Relaxed structures from a DFT study of interstitial Zn near the interface of amorphous HfO2 on amorphous In3GaZn2O8

They can include metastable forms and reference structures, such as a clean host or a free molecule. Learned potentials proposed many of the starting structures, and made any amorphous part.

A periodic cell (Ga10Hf40In30O160Zn21, charge +1, net moment 1 μB), relaxed in HSE06:
261
Lattice="11 0 0 0 11 0 0 0 26.6804" pbc="T T T"
O 4.338 5.748 0.281
Zn 7.149 6.831 0.339
In 1.705 9.319 0.27
O 4.985 0.011 0.494
Ga 0.801 4.084 0.736
O 3.436 8.277 0.664
In 9.615 1.841 0.936
O 10.508 5.462 0.894
Zn 4.923 1.84 1.141
O 0.307 7.878 1.167
O 7.069 5.103 1.259
O 7.5 9.736 1.47
O 8.664 7.345 1.669
In 9.726 9.461 1.74
O 0.512 2.676 1.949
O 1.939 5.085 1.914
In 4.66 9.568 1.942
O 0.75 10.272 1.914
In 3.664 6.526 2.042
Zn 7.219 0.469 2.303
In 1.721 1.043 2.408
Zn 5.911 4.117 2.407
In 8.855 5.269 2.354
Ga 0.722 6.465 2.369
O 9.258 0.437 2.482
O 3.492 2.169 2.502
O 6.345 2.257 2.539
Zn 7.156 8.226 2.647
O 9.088 3.225 2.781
O 5.268 7.714 2.845
O 3.072 10.443 3.053
O 2.118 7.36 3.203
Zn 2.999 3.882 3.291
O 4.609 5.066 3.398
O 5.774 10.662 3.509
O 10.518 5.905 3.64
In 1.52 9.204 3.769
Zn 4.29 0.883 3.887
O 10.267 9.088 3.869
Zn 7.707 2.475 4.002
In 10.932 3.481 4.028
O 0.637 1.329 4.309
O 7.885 5.675 4.251
In 9.902 0.116 4.547
O 7.319 8.201 4.606
In 5.636 6.555 4.703
In 9.312 7.35 4.713
O 1.824 4.008 4.776
O 7.967 0.711 4.95
In 6.602 9.97 5.358
O 3.459 1.312 5.522
O 7.017 3.134 5.719
O 9.753 3.716 5.675
O 3.76 6.891 5.705
O 1.813 9.231 5.806
Ga 8.048 4.692 5.885
In 1.515 1.155 6.285
In 2.552 5.241 6.277
O 4.723 9.686 6.345
O 6.317 5.597 6.372
O 10.649 0.045 6.529
O 9.837 7.95 6.589
Ga 3.328 8.45 6.582
Ga 4.23 0.387 6.94
Zn 5.477 3.575 6.926
In 7.603 1.438 6.981
Zn 0.283 9.174 7.018
O 7.441 10.353 7.212
O 5.545 1.553 7.417
O 3.823 4.272 7.531
O 8.78 5.319 7.489
O 0.968 5.528 7.511
In 10.539 3.977 7.702
O 2.702 0.274 7.921
O 0.836 2.268 7.939
Ga 9.12 7.045 7.987
O 9.065 2.312 8.087
Zn 6.34 6.058 8.214
O 2.834 8.092 8.319
In 10.286 0.576 8.586
O 6.317 4.082 8.817
O 7.51 7.565 8.767
O 0.461 9.764 8.89
Zn 1.451 6.722 9.015
In 7.016 9.667 9.11
O 10.392 7.023 9.316
Zn 5.408 1.317 9.441
Zn 2.107 1.944 9.389
In 4.292 4.464 9.588
In 2.599 9.791 9.555
O 4.994 10.387 9.585
O 7.28 1.248 9.724
In 8.002 3.364 9.768
O 10.016 4.238 9.815
O 9.024 10.041 9.75
O 3.972 2.452 9.899
O 5.255 6.41 9.859
O 2.641 5.656 10.27
Ga 10.486 8.801 10.288
O 10.415 1.198 10.533
O 1.305 8.031 10.739
O 2.302 0.454 10.756
Ga 9.784 5.906 10.806
In 6.991 7.058 11.015
In 3.756 7.194 11.13
O 1.638 2.968 11.203
O 7.992 5.269 11.179
O 6.624 9.073 11.173
In 8.51 0.583 11.256
O 9.148 7.664 11.35
In 10.598 3.029 11.589
O 3.548 9.152 11.569
Ga 5.144 10.127 11.553
O 8.499 2.702 11.778
Zn 0.746 0.382 11.861
In 3.554 1.919 11.936
O 4.037 4.069 12.108
In 2.021 4.787 12.124
O 10.791 9.689 12.111
O 5.418 0.884 12.224
O 10.861 5.231 12.19
O 5.384 6.756 12.554
In 1.309 8.322 12.809
Zn 8.047 4.213 12.914
O 8.049 10.698 13.027
In 9.112 8.801 13.104
O 10.825 1.527 13.165
O 2.586 6.596 13.198
Ga 4.97 5.098 13.27
O 2.617 1.007 13.572
O 5.199 9.86 13.674
O 6.387 4.097 13.796
O 10.688 7.493 13.886
O 1.238 3.945 13.97
Zn 5.867 8.054 13.978
O 7.722 7.738 14.104
Hf 6.367 0.414 14.203
Zn 3.375 10.366 14.33
O 9.185 4.615 14.432
Hf 10.97 5.583 14.388
Zn 9.794 0.751 14.7
Hf 1.197 2.042 14.685
O 2.225 8.77 14.683
O 4.323 5.296 15.012
O 5.219 1.927 15.092
Hf 3.145 6.987 15.345
O 8.086 0.447 15.385
O 0.5 10.971 15.397
Zn 8.292 6.704 15.563
O 10.45 2.458 15.664
O 4.896 7.978 15.673
Hf 5.831 3.892 15.763
O 1.49 5.925 15.837
O 2.481 2.381 16.225
O 5.877 10.762 16.179
O 10.01 5.948 16.277
O 3.132 10.717 16.29
O 7.49 2.801 16.384
Hf 9.254 3.867 16.446
O 6.971 5.434 16.394
Hf 1.379 9.739 16.65
Hf 4.355 1.207 16.833
O 7.651 7.932 17.061
Hf 5.828 8.934 17.192
Hf 7.798 0.914 17.306
O 4.682 3.4 17.345
O 2.527 7.826 17.297
O 10.818 8.291 17.369
O 0.15 4.113 17.607
Hf 0.652 6.418 17.65
O 9.489 10.677 17.655
Hf 2.028 3.31 17.903
O 9.267 2.072 18.228
O 8.633 4.636 18.244
O 5.956 1.267 18.308
Hf 9.056 8.804 18.324
Hf 7.082 6.018 18.35
O 5.32 7.384 18.419
O 4.513 9.889 18.529
O 7.241 10.023 18.516
O 1.313 10.656 18.469
O 3.38 1.886 18.666
O 2.203 5.178 18.708
O 0.917 2.12 19.11
Hf 10.508 0.555 19.206
Hf 3.602 8.137 19.319
Hf 5.254 2.988 19.414
Hf 10.069 3.661 19.427
O 5.991 4.815 19.364
O 10.699 5.865 19.511
O 8.374 7.176 19.481
O 1.492 7.705 19.732
O 10.029 9.475 19.994
Hf 5.93 10.698 20.026
Hf 2.527 0.655 20.061
O 6.848 2.43 20.478
Hf 1.547 5.761 20.613
O 3.632 6.593 20.641
O 4.542 1.039 20.704
O 9.856 1.919 20.678
O 2.751 9.685 20.715
O 8.767 4.49 20.772
O 5.139 9.042 20.919
O 0.669 0.169 20.986
O 0.515 3.973 21.023
O 4.301 3.675 21.123
Hf 9.328 6.341 21.115
Hf 0.732 9.067 21.163
O 7.368 10.674 21.378
O 2.325 1.905 21.691
O 0.133 6.958 21.883
Hf 0.344 2.115 22.049
Hf 7.495 3.461 21.961
O 8.046 7.607 22.053
Hf 4.424 5.476 22.157
O 6.436 5.19 22.372
O 2.295 5.609 22.51
Hf 4.164 2.149 22.617
Hf 3.95 9.116 22.557
Hf 8.244 9.512 22.619
O 1.997 8.543 22.803
O 10.258 9.369 22.785
O 4.2 0.031 23.074
O 8.876 5.395 23.133
O 6.223 2.332 23.233
O 8.954 2.583 23.2
O 4.858 7.313 23.264
O 4.102 4.072 23.617
O 0.6 0.659 23.703
Hf 7.269 6.596 23.738
O 0.483 3.213 23.795
Hf 1.366 6.851 23.752
O 7.297 8.659 24.228
O 8.657 10.88 24.222
O 3.235 1.866 24.52
Hf 9.796 4.13 24.467
Hf 7.587 1.643 24.596
Hf 10.547 10.227 24.664
O 3.842 9.175 24.774
O 6.171 0.172 24.909
O 10.944 5.889 24.862
O 2.821 6.284 25.01
O 5.879 5.828 25.074
Hf 4.133 0.116 25.189
O 0.607 8.456 25.239
Hf 1.205 1.828 25.276
O 8.079 3.469 25.378
O 8.412 6.454 25.527
Hf 4.489 7.376 25.53
Hf 3.763 4.317 25.561
Hf 7.32 9.899 26.04
O 2.341 0.199 26.245
O 10.816 0.553 26.186
O 10.59 3.125 26.191
Zn 6.631 4.33 26.202
O 9.322 9.145 26.214
O 2.121 3.488 26.27
Hf 10.149 7.126 26.28
O 5.133 3.104 26.39
O 6.046 8.323 26.547
O 7.95 0.965 26.585

A periodic cell (Ga20Hf80In60O320Zn41, charge +2), relaxed in HSE06:
521
Lattice="11 11 0 -11 11 0 0 0 26.6804" pbc="T T T"
O 4.339 5.762 0.319
In -9.244 9.281 0.26
In 1.678 9.26 0.258
O 4.351 16.782 0.315
Zn -3.856 17.837 0.345
O -5.94 11.007 0.514
O 5.101 11.009 0.511
O -7.526 8.282 0.717
O 3.443 8.278 0.69
Ga 0.83 15.091 0.732
Ga 0.802 4.082 0.767
O -0.505 5.401 0.925
In -1.362 12.818 0.933
O -0.483 16.453 0.896
In -1.376 1.849 0.962
O 0.392 7.791 1.114
Zn -5.945 12.838 1.145
Zn 5.061 12.883 1.1
O 0.325 18.865 1.172
O -3.912 16.107 1.277
O -3.971 5.301 1.431
Zn -4.108 7.376 1.41
O -3.581 9.691 1.464
O 7.516 9.728 1.514
O -2.158 7.361 1.558
O -2.318 18.341 1.671
In -1.259 20.469 1.737
In -1.407 9.398 1.792
O 0.601 2.609 1.936
In 4.702 9.547 1.923
O -10.239 10.249 1.9
O 0.678 10.221 1.895
O 0.583 13.615 1.899
O 1.935 16.084 1.941
O 1.936 5.077 1.962
In -6.128 9.518 1.963
In -9.079 11.98 1.955
In 1.861 11.961 1.969
In 3.643 6.53 2.078
In 3.671 17.525 2.096
Zn -3.774 11.409 2.35
Zn 7.228 11.464 2.333
In -2.11 5.286 2.365
Ga 0.722 6.471 2.402
O 3.553 13.148 2.425
Zn -5.075 15.126 2.428
In -2.109 16.256 2.356
Ga 0.739 17.476 2.393
O -1.766 11.423 2.475
O 9.272 11.436 2.49
O -7.426 13.172 2.466
O -4.546 13.287 2.503
O 6.421 13.282 2.545
Zn 5.939 15.134 2.452
Zn 7.173 8.197 2.649
O -1.84 3.22 2.77
O -5.618 7.625 2.753
O -1.83 14.215 2.775
O 5.282 7.698 2.871
O -7.86 10.424 2.925
O 3.065 10.434 2.944
O 2.117 7.382 3.24
O 2.12 18.38 3.236
Zn 3.006 3.838 3.277
Zn 3.025 14.823 3.262
O 4.613 5.055 3.415
O 4.598 16.041 3.437
O 5.752 10.665 3.515
O -5.228 10.71 3.565
O -0.489 16.954 3.643
O -0.516 6.001 3.66
In 1.485 9.253 3.703
In 1.562 20.273 3.707
Zn 4.217 11.857 3.846
O -0.771 9.112 3.885
Zn -6.787 11.841 3.883
O -0.724 20.097 3.858
In -0.007 3.335 4.016
Zn -3.238 13.464 3.986
Zn 7.774 13.472 3.996
In 0.003 14.355 4.005
O -3.118 5.629 4.248
O -3.108 16.674 4.234
O 0.659 1.27 4.318
O 0.662 12.279 4.289
In -1.077 11.135 4.525
In 9.931 11.11 4.539
O 7.34 8.204 4.606
In 5.642 6.545 4.705
In -5.25 6.586 4.671
In -1.789 7.398 4.682
O 1.85 14.998 4.745
In -1.671 18.361 4.7
O 1.838 3.998 4.761
O -3.744 8.106 4.867
O -3.008 11.707 4.945
O 7.986 11.678 4.933
In -4.385 9.941 5.345
In 6.598 9.972 5.337
O -7.543 12.315 5.53
O 3.466 12.294 5.509
O -1.215 3.669 5.639
O -1.214 14.691 5.625
O 3.759 6.892 5.688
O 1.81 9.297 5.743
O -3.96 14.137 5.691
O 7.058 14.093 5.704
O 3.811 17.907 5.667
O -9.173 9.282 5.752
Ga -2.928 4.662 5.867
Ga -2.916 15.681 5.852
In 2.598 16.251 6.225
In 2.554 5.235 6.258
O -6.279 9.705 6.331
O 4.721 9.68 6.315
In -9.486 12.103 6.271
In 1.519 12.097 6.253
O -4.697 5.517 6.356
O -4.657 16.603 6.36
Ga -7.662 8.46 6.529
Ga 3.303 8.467 6.525
O -0.368 11.026 6.522
O 10.63 11.012 6.537
O -1.121 7.909 6.559
O -1.141 18.943 6.574
Ga -6.759 11.396 6.941
Ga 4.24 11.383 6.928
Zn -5.499 14.582 6.912
Zn 5.497 14.583 6.893
Zn 0.284 9.162 6.987
In -3.39 12.438 6.963
In 7.613 12.417 6.97
Zn 0.313 20.162 7.002
O 7.428 10.337 7.194
O -3.568 10.371 7.208
O 5.556 12.548 7.397
O -5.445 12.571 7.405
O -2.176 16.314 7.44
O 3.85 4.294 7.508
O -2.197 5.295 7.46
O 0.984 5.491 7.51
O 3.824 15.253 7.503
O 1.002 16.511 7.465
In -0.451 3.948 7.679
In -0.431 14.961 7.663
O 0.84 2.237 7.924
O -8.288 11.264 7.922
O 2.712 11.251 7.905
O 0.846 13.239 7.907
Ga -1.861 7.026 7.951
Ga -1.864 18.035 7.968
O -1.928 2.295 8.074
O -1.923 13.314 8.058
Zn -4.651 6.045 8.179
Zn -4.661 17.062 8.204
O 2.789 8.098 8.251
O 2.801 19.098 8.253
In -0.712 11.572 8.568
In 10.295 11.565 8.583
O -3.474 7.543 8.737
O 7.526 7.554 8.745
O -4.668 15.093 8.801
O 6.324 15.068 8.81
O 0.453 9.756 8.866
O 0.468 20.755 8.877
Zn 1.453 6.711 8.998
Zn 1.465 17.704 8.979
In -3.977 9.643 9.087
In 7.024 9.658 9.1
O -0.603 7.009 9.298
O -0.592 18.011 9.295
Zn -5.578 12.319 9.433
Zn 5.416 12.314 9.425
Zn -8.884 12.922 9.373
Zn 2.114 12.926 9.362
In -8.398 9.77 9.543
In 2.588 9.768 9.54
In 4.297 4.463 9.573
O -5.981 10.389 9.566
O 5.01 10.38 9.566
In 4.295 15.456 9.557
O -1.981 10.04 9.736
O 9.03 10.031 9.734
O 7.289 12.232 9.71
O -3.708 12.276 9.716
In -2.992 3.351 9.757
O -0.981 4.222 9.798
O -5.742 6.406 9.833
In -2.982 14.364 9.751
O -0.972 15.233 9.785
O 5.257 6.414 9.851
O 3.975 13.444 9.881
O -7.023 13.451 9.883
O 2.646 16.647 10.247
O 2.647 5.653 10.257
Ga -0.518 8.794 10.266
Ga -0.504 19.791 10.273
O -0.583 1.187 10.53
O -0.585 12.194 10.516
O 1.312 8.037 10.716
O -8.692 11.439 10.748
O 2.301 11.44 10.736
O 1.316 19.027 10.72
Ga -1.214 5.894 10.786
Ga -1.207 16.896 10.786
In -4.009 7.041 10.993
In 6.995 7.049 11.009
In 3.764 18.169 11.137
O 1.641 2.956 11.19
O -3.003 5.256 11.167
In 3.761 7.175 11.151
O -4.366 9.058 11.155
O 6.635 9.065 11.163
In -2.491 11.583 11.246
O 1.642 13.958 11.181
O -3 16.261 11.163
O -1.851 7.654 11.328
In 8.513 11.572 11.252
O -1.843 18.654 11.33
O -7.431 9.138 11.528
O 3.56 9.144 11.54
Ga -5.842 10.12 11.535
Ga 5.152 10.122 11.537
In -0.4 3.019 11.585
In -0.395 14.022 11.578
O -2.5 2.692 11.767
Zn 0.745 11.376 11.846
O -2.489 13.704 11.768
Zn -10.248 11.376 11.86
In -7.446 12.911 11.924
In 3.554 12.911 11.919
O 4.04 4.066 12.098
In 2.022 4.775 12.112
O -0.215 9.682 12.088
O 4.039 15.062 12.098
In 2.024 15.776 12.108
O -0.207 20.68 12.094
O -0.136 5.222 12.171
O -5.582 11.877 12.21
O 5.418 11.877 12.211
O -0.136 16.22 12.171
O -5.603 6.743 12.545
O 5.397 6.747 12.554
In 1.303 8.317 12.792
In 1.309 19.309 12.794
Zn -2.96 4.201 12.907
Zn -2.957 15.203 12.908
O -2.956 10.697 13.016
O 8.052 10.69 13.025
In -1.896 8.796 13.082
In -1.886 19.79 13.09
O -0.175 1.517 13.163
O 2.59 6.594 13.171
O -0.174 12.515 13.155
O 2.596 17.59 13.168
Ga 4.969 5.09 13.27
Ga 4.967 16.089 13.268
O -8.384 12.006 13.566
O 2.618 12.004 13.56
O -5.803 9.856 13.669
O 5.2 9.856 13.671
O -4.614 15.089 13.797
O 6.385 15.089 13.796
O -0.315 7.486 13.861
O -0.311 18.478 13.866
O 1.235 3.937 13.959
Zn -5.137 8.048 13.977
Zn 5.869 8.052 13.983
O 1.235 14.934 13.951
O -3.279 7.744 14.102
O 7.725 7.734 14.099
Hf -4.641 11.414 14.203
Hf 6.363 11.413 14.205
Zn -7.63 10.366 14.331
Zn 3.373 10.366 14.328
O -1.811 4.598 14.418
Hf -0.034 5.579 14.375
O -1.82 15.603 14.426
Hf -0.037 16.569 14.376
Hf 1.194 2.035 14.687
O 2.224 8.767 14.662
Zn 9.794 11.74 14.707
Zn -1.21 11.75 14.697
Hf 1.196 13.033 14.68
O 2.229 19.766 14.657
O 4.316 5.3 15.006
O 4.318 16.3 15.006
O -5.791 12.925 15.094
O 5.214 12.925 15.093
Hf 3.136 6.995 15.344
Hf 3.133 17.994 15.345
O -10.501 10.96 15.399
O 0.495 10.966 15.395
O -2.923 11.458 15.38
O 8.079 11.452 15.387
Zn -2.713 6.719 15.569
Zn -2.714 17.71 15.571
O -0.552 2.45 15.668
O -6.111 7.979 15.673
O 4.891 7.979 15.675
O -0.55 13.461 15.656
O 1.483 5.925 15.826
Hf -5.177 14.896 15.768
Hf 5.824 14.897 15.768
O 1.482 16.913 15.821
O -5.127 10.769 16.186
O 5.871 10.766 16.185
O -8.529 13.381 16.234
O 2.468 13.379 16.228
O -0.995 5.952 16.258
O -7.873 10.717 16.292
O 3.126 10.718 16.287
O -0.996 16.947 16.265
Hf -1.748 3.869 16.436
O -4.041 5.445 16.387
O -3.519 13.807 16.388
O 7.486 13.807 16.388
Hf -1.749 14.864 16.447
O -4.046 16.445 16.396
Hf -9.624 9.741 16.674
Hf 1.374 9.742 16.66
Hf -6.655 12.213 16.842
Hf 4.347 12.214 16.84
O -3.361 7.939 17.066
O 7.641 7.937 17.067
Hf -5.188 8.936 17.198
Hf 5.816 8.938 17.199
O 2.504 7.831 17.282
Hf -3.216 11.917 17.306
Hf 7.786 11.92 17.312
O -6.323 14.399 17.349
O 4.669 14.397 17.341
O 2.489 18.828 17.27
O -0.198 8.294 17.378
O -0.199 19.295 17.38
O 0.14 4.121 17.602
Hf 0.643 6.421 17.644
O 0.138 15.12 17.61
Hf 0.645 17.421 17.636
O -1.531 10.687 17.66
O 9.474 10.69 17.67
Hf 2.014 3.319 17.91
Hf 2.021 14.318 17.905
O -1.75 2.081 18.248
O -2.365 4.656 18.223
O -1.743 13.087 18.222
O -2.374 15.653 18.242
Hf -3.919 6.024 18.348
Hf -1.957 8.811 18.337
O -5.056 12.273 18.324
O 5.946 12.273 18.321
Hf -1.956 19.814 18.337
O -5.689 7.394 18.432
O 5.308 7.393 18.43
Hf -3.928 17.025 18.355
O -6.502 9.898 18.533
O 4.498 9.898 18.533
O -3.776 10.027 18.525
O 7.225 10.027 18.524
O -9.706 10.677 18.481
O 1.298 10.669 18.47
O 2.188 5.185 18.717
O -7.634 12.898 18.68
O 3.37 12.895 18.676
O 2.185 16.188 18.709
O 0.899 2.139 19.129
O 0.908 13.133 19.119
Hf -0.512 0.571 19.229
Hf -0.506 11.57 19.206
O 5.985 15.813 19.339
Hf -0.947 3.679 19.43
Hf -7.375 8.15 19.386
Hf 3.605 8.152 19.356
Hf -5.758 13.997 19.431
Hf 5.244 13.999 19.434
Hf -0.946 14.682 19.432
O -5.021 15.82 19.362
O -0.309 5.88 19.511
O -2.643 7.19 19.493
O -0.308 16.892 19.513
O -2.651 18.195 19.498
O 1.496 7.723 19.747
O 1.514 18.732 19.761
O -0.981 9.491 19.997
Hf -5.099 10.701 20.028
Hf 5.908 10.706 20.029
O -0.976 20.489 20
Hf -8.498 11.682 20.082
Hf 2.508 11.674 20.073
O -4.163 13.449 20.495
O 6.824 13.437 20.508
Hf 1.533 5.784 20.63
Hf 1.538 16.783 20.62
O -1.165 1.949 20.709
O -2.276 4.501 20.739
O 3.624 6.59 20.661
O 2.73 9.709 20.735
O -6.477 12.046 20.726
O 4.52 12.038 20.723
O -1.163 12.937 20.674
O 3.633 17.566 20.656
O -8.276 9.723 20.752
O -2.249 15.519 20.777
O -5.923 9.038 20.916
O 5.099 9.04 20.919
O 0.494 3.998 21.037
O -10.356 11.196 21.005
O 0.646 11.188 20.991
O 0.495 14.989 21.031
Hf -1.69 6.341 21.128
O 4.302 14.69 21.146
Hf -1.687 17.372 21.128
Hf 0.716 9.081 21.179
O -6.697 14.688 21.152
Hf 0.713 20.087 21.186
O -3.678 10.646 21.391
O 7.335 10.669 21.388
O -8.691 12.931 21.716
O 2.308 12.919 21.705
O 0.118 6.973 21.892
O 0.116 17.992 21.886
Hf 0.322 13.131 22.048
Hf -3.521 14.491 21.974
Hf 7.482 14.489 21.985
Hf 0.327 2.159 22.07
O -2.959 7.598 22.086
O -2.961 18.641 22.09
Hf 4.395 5.486 22.192
Hf 4.403 16.491 22.217
O -4.584 5.215 22.386
O -4.588 16.218 22.397
O 2.272 5.629 22.536
O 2.266 16.63 22.525
Hf 3.923 9.133 22.577
Hf -7.091 9.158 22.592
Hf -2.773 9.505 22.636
Hf -6.847 13.153 22.647
Hf 4.152 13.151 22.635
Hf 8.204 9.552 22.672
O 1.982 8.553 22.814
O -0.753 9.386 22.789
O 1.966 19.578 22.834
O -0.781 20.406 22.811
O -2.132 5.369 23.082
O 4.202 11.028 23.113
O -6.786 11.055 23.124
O -2.144 16.415 23.141
O -4.786 13.355 23.246
O -2.049 13.608 23.199
O -2.122 2.625 23.286
O 4.836 7.345 23.298
O -6.224 7.385 23.281
O 6.189 13.368 23.259
O 4.035 15.051 23.63
O 0.59 0.677 23.727
O 0.613 11.674 23.716
O -6.922 15.072 23.651
O 0.413 3.248 23.822
Hf -3.724 6.585 23.796
Hf 1.336 6.867 23.794
O 0.474 14.234 23.798
Hf -3.746 17.62 23.755
Hf 1.375 17.869 23.784
O -2.353 10.9 24.205
O -3.697 8.645 24.254
O 7.255 8.684 24.272
O 8.617 10.923 24.277
O -7.813 12.849 24.545
Hf -1.219 15.157 24.473
Hf -1.287 4.223 24.551
Hf -3.416 12.648 24.6
O 3.216 12.821 24.554
Hf -0.469 10.244 24.669
Hf 7.529 12.732 24.67
Hf -0.489 21.256 24.687
O 3.773 9.199 24.838
O -0.057 5.914 24.915
O -7.253 9.234 24.864
O -4.844 11.189 24.92
O 6.14 11.211 24.928
O -0.072 16.919 24.868
O -5.241 5.809 24.99
O 2.818 6.306 25.037
O 2.806 17.314 25.047
O -5.134 16.848 25.103
O 0.597 8.507 25.229
Hf 4.136 11.12 25.244
Hf 1.155 1.897 25.262
Hf -6.858 11.151 25.257
Hf 1.2 12.892 25.256
O 0.6 19.497 25.269
O -2.923 14.484 25.378
O -2.962 3.514 25.5
O -2.581 6.241 25.483
O -2.596 17.464 25.54
Hf 3.764 4.345 25.593
Hf -6.508 7.404 25.574
Hf 4.476 7.396 25.562
Hf 3.859 15.345 25.595
Hf -3.702 9.892 26.072
Hf 7.294 9.945 26.08
O -0.15 0.56 26.209
O -0.42 3.118 26.218
O -1.696 9.162 26.21
O -0.13 11.574 26.184
O -0.401 14.145 26.191
Zn -4.363 15.34 26.215
O -1.694 20.161 26.24
O 2.117 3.518 26.283
Zn -4.243 4.702 26.304
O 2.166 14.521 26.268
Hf -0.857 18.136 26.303
Hf -0.978 7.117 26.359
O -5.861 14.11 26.386
O 5.269 14.183 26.396
O -4.948 8.301 26.549
O -8.605 11.334 26.511
O 2.407 11.29 26.518
O 6.031 8.342 26.608
O -3.026 11.983 26.574
O 7.945 11.966 26.641
